DFT results

BEEF-vdW run on Ag3La2Mg3Y (Amm2, No. 38) finished: V/N = 26.0 Å^3/atom
HSE06 run on Ba5O2S4Sr (C2/m, No. 12) finished: calculated electronic band gap = 3.09 eV